crystal & symmetry & functional & calculated VBM–CBM gap [eV] & measured \\
\hline
Lu(CN2)F & Pmmm, no. 47 & HSE06 hybrid DFT & 4.66 & - \\
Ni4CdBi & F-43m, no. 216 & r2SCAN meta-GGA & 0.00 & - \\
Ti4Nb13 & I4/m, no. 87 & r2SCAN meta-GGA & 0.00 & - \\
Rb2AgBiI6 & P-3, no. 147 & HSE06 hybrid DFT & 3.03 & - \\
Ru2NbAl & Fm-3m, no. 225 & DFT (PBE) & 0.00 & - \\
Cs5H23 & P3 & HSE06 hybrid DFT & 3.43 & - \\
Rh2O3 (dirhodium trioxide) & C2/m, no. 12 & r2SCAN meta-GGA & 1.03 & Rh2O3 (I, R-3c): band gap = 1.4 eV \\
LaSeBr & P21/c, no. 14 & HSE06 hybrid DFT & 3.20 & - \\
Li3NiF5 & R3m & r2SCAN+U & 4.20 & - \\
K2NaCoCl6 & C2/m, no. 12 & HSE06 hybrid DFT & 3.17 & - \\
CsNO3 (caesium nitrate) & R3m, no. 160 & r2SCAN+rVV10 & 3.75 & - \\
Cu2TiO3 & C2/m, no. 12 & HSE06 hybrid DFT & 2.62 & - \\